At the DFT (r2SCAN) level, La3Tb (111) in I4/mmm, #139 shows a surface energy of 0.85 J/m2.
At the r²SCAN+rVV10 level, La5Bi3 in P63/mcm, #193 shows an energy of formation of -1.01 eV/atom.
At the DFT (r2SCAN) level, Ra2NiScPO3 in P4/nmm, #129 shows a density of 7.23 g/cm³, an energy above competing phases of 7 meV/atom, a cohesive energy of 5.41 eV/atom and a states at Fermi level of 0.19 per eV per atom.
According to r²SCAN+rVV10, CuCdAlTe3 in I-42d has a computed band gap of 1.36 eV.